Calculated properties

r2SCAN predicts that Zr2CoPt (Amm2, No. 38) has an elastic constant (C11) of 208 GPa, an elastic constant (C12) of 125 GPa, an elastic constant (C13) of 136 GPa, an elastic constant (C22) of 190 GPa, an elastic constant (C23) of 116 GPa and an elastic constant (C33) of 238 GPa. r2SCAN predicts that Hf3SiC (Cmcm) has an elastic constant (C44) of 112 GPa, an elastic constant (C55) of 132 GPa and an elastic constant (C66) of 148 GPa. r2SCAN predicts that Sr2MgIn2 (C2/m, No. 12) has an elastic constant (C44) of 22.9 GPa, an elastic constant (C55) of 13.9 GPa, an elastic constant (C66) of 23.2 GPa, an elastic constant (C15) of -1.2 GPa, an elastic constant (C25) of -0.9 GPa and an elastic constant (C35) of 1.3 GPa. r2SCAN+U gives KVHSe2O7 (P2_1/m, No. 11) an elastic constant (C11) of 32.2 GPa, an elastic constant (C12) of 28.2 GPa, an elastic constant (C13) of 25.0 GPa, an elastic constant (C22) of 144 GPa, an elastic constant (C23) of 26.4 GPa and an elastic constant (C33) of 86.9 GPa.